Computed values

Calculations on substitutional Zn (Zn_Rh) in rhodium (1 in 27) with PET-MAD-S 1.6 (machine-learned potential) yield a substitution energy E_sub of -0.59 eV.
With vdW-DF3-opt2, we obtain for Ga replacing Ti (Ga_Ti) in A15 Ti₃Ir [Pm-3n] (1 in 24) (remark: doubtful: it includes the strain energy of another functional's geometry) a substitution energy E_sub of -0.32 eV.
Calculations on Bi replacing Te (Bi_Te) (next to 2 Ac, 3 Na and 1 Sb) in Ac1 Na2 Sb1 Te4 [P2/m] (1 in 16) with PBEsol yield a substitution energy E_sub of 2.15 eV.
Calculations on O replacing P (O_P) in As2 In4 N1 P1 [Pm] (1 in 4) with MACE-MPA-0 (machine-learned potential) yield a substitution energy E_sub of -1.89 eV.
With PBEsol, we obtain for W replacing Ta (W_Ta) in O6 Sr1 Ta3 [R3m] (1 in 15) a substitution energy E_sub of 2.05 eV.
With PBEsol, we obtain for Se substituting for S (site 1 of 2) in Zr6B2CS3 [P-1] (1 in 9) a substitution energy E_sub of 0.80 eV.
With PET-OMat-S (machine-learned potential), we obtain for Bi replacing Zr (Bi_Zr) in O1 Zr3 [R-3c] (1 in 24) a substitution energy E_sub of 1.18 eV.
Calculations on Ta replacing Mo (Ta_Mo) (site 3 of 3) in Mo3 Rh5 [Amm2] (1 in 12) with PBEsol yield a substitution energy E_sub of -0.77 eV.
With MACE-MPA-0 (machine-learned potential), we obtain for Pd replacing Co (Pd_Co) in A15 V₃Co (1 in 8) a substitution energy E_sub of 0.22 eV.
Calculations on Y replacing La (Y_La) in pyrochlore lanthanum stannate (1 in 8) with PET-MAD-S 1.6 (machine-learned potential) yield a substitution energy E_sub of -0.16 eV.
Calculations on Bi replacing Sb (Bi_Sb) (site 2 of 2) in Ca1 Sb1 [P-62m] (1 in 18) with PET-OMAD-S (machine-learned potential) yield a substitution energy E_sub of 0.30 eV.
Calculations on Bi substituting for Ru in Ru2Al3 [I4/mmm] (1 in 10) with HSE06 yield a substitution energy E_sub of 4.82 eV.
Calculations on Ag substituting for Pt in PtCu3 [Pm-3m] (1 in 8) with PBEsol yield a substitution energy E_sub of 0.63 eV.
Calculations on Sn substituting for Nb in C15 NbCr2 [Fd-3m] (1 in 8) with HSE06 yield a substitution energy E_sub of -0.18 eV.
Calculations on Al replacing Ge (Al_Ge) in Ge1 La2 Ni1 O6 [C2/m] (1 in 4) with PBEsol (remark: not the ground state) yield a substitution energy E_sub of -2.80 eV.
Calculations on Sn replacing Fe (Sn_Fe) (site 1 of 2) in ferric chloride [P1] (1 in 8) with vdW-DF-C09 (remark: doubtful: it includes the strain energy of another functional's geometry) yield a substitution energy E_sub of -0.28 eV.
With MACE-MPA-0 (machine-learned potential), we obtain for Mo replacing Zr (Mo_Zr) in N2 Sc3 Sn2 Zr1 [P3m1] (1 in 4) a substitution energy E_sub of 1.81 eV.
Calculations on Al replacing Sn (Al_Sn) in Ge1 Se3 Sn1 [P-31m] (1 in 6) with MS-B86bl (remark: doubtful: it includes the strain energy of another functional's geometry) yield a substitution energy E_sub of -1.41 eV.
With r²SCAN, we obtain for Ga substituting for Al (site 4 of 4) in Mo3Al8 [C2/m] (1 in 24) a substitution energy E_sub of 0.24 eV.
With optPBE-vdW, we obtain for F replacing S (F_S) in Pb3 S1 Se1 Te1 [C2/m] (1 in 6) (remark: doubtful: it includes the strain energy of another functional's geometry) a substitution energy E_sub of -1.63 eV.
With MACE-MPA-0 (machine-learned potential), we obtain for Mg replacing Sc (Mg_Sc) (site 3 of 3) in Al3 In1 N7 Sc3 [Cm] (1 in 9) a substitution energy E_sub of 1.90 eV.
Calculations on Ni replacing Au (Ni_Au) (10-fold site) in As1 Au5 Mg1 [P4/mmm] (1 in 20) with PET-OMat-S (machine-learned potential) yield a substitution energy E_sub of 0.13 eV.
Calculations on Ga substituting for Zn (site 2 of 2) in Cs2Zn3S4 [Ibam] (1 in 12) with r²SCAN+rVV10 yield a substitution energy E_sub of 1.58 eV.
Calculations on Te replacing S (Te_S) in beta-gallium(II) sulfide (1 in 16) with r²SCAN+rVV10+SOC (remark: doubtful: it includes the strain energy of another functional's geometry) yield a substitution energy E_sub of 1.23 eV.
Calculations on Bi substituting for Te in Ga2S2Te [I41md] (1 in 8) with HSE06 yield a substitution energy E_sub of 1.31 eV.
With HSE06, we obtain for Se replacing Ti (Se_Ti) in tetragonal strontium titanate (1 in 8) (remark: doubtful: it includes the strain energy of another functional's geometry) a substitution energy E_sub of 9.74 eV.
Calculations on Sc replacing Al (Sc_Al) in aluminum nitride [P4₂/mnm] (1 in 32) with BEEF-vdW yield a substitution energy E_sub of 0.03 eV.
Calculations on Al substituting for Ge (9-fold site) in Sc3Pd2Ge4 [C2/m] (1 in 12) with PBEsol yield a substitution energy E_sub of 0.38 eV.
Calculations on Si replacing Ga (Si_Ga) (site 2 of 3) in Ga4 Ir1 Pd3 Y2 [P-4m2] (1 in 12) with PET-MAD-S 1.6 (machine-learned potential) yield a substitution energy E_sub of -0.05 eV.
With HSE06, we obtain for Pb replacing Sn (Pb_Sn) (6-fold site) in Ag1 In3 S8 Sn2 [R3m] (1 in 4) (remark: doubtful: it includes the strain energy of another functional's geometry) a substitution energy E_sub of -0.37 eV.
With r²SCAN, we obtain for Na replacing Ca (Na_Ca) in Ca2 Ir3 O8 [R-3m] (1 in 4) a substitution energy E_sub of 3.60 eV.
Calculations on Sn replacing Zr (Sn_Zr) in Ag3 S8 Zr3 [R-3m] (1 in 6) with r²SCAN+SOC (remark: doubtful: it includes the strain energy of another functional's geometry) yield a substitution energy E_sub of 4.09 eV.